Simulation summary

- In3P2Sb (space group I4/mmm), at 2 GPa: HSE06 hybrid DFT volume 22.6 Å³ per atom
- Cd1 Li4 N2 (space group #12), under biaxial strain of -1.2% in the (0001) plane: HSE06 hybrid DFT (remark: doubtful) extinction coefficient at 589 nm 0.000